Formula; Case; Functional; Remark; Lowest segregation energy relative to the same kind of site in bulk NiSi (negative if bound) [eV]
MnP-type NiSi (011) twin boundary with Mo in place of Si; with 1.51 solute atoms per square nanometre; PBEsol; "not checked against measurements; the solute's site lies off the boundary plane"; -0.01